We ran r²SCAN on Zr4Sn2CN (space group P-3m1, No. 164) and found that its average DOS within approximately ±0.4 eV of the Fermi level is 0.392 states/eV per atom.
When BiAsS3(010) surface (space group Pnma, No. 62) (d_slab = 3.8 Å) is calculated with HSE, the computed direct band gap is 2.991 eV.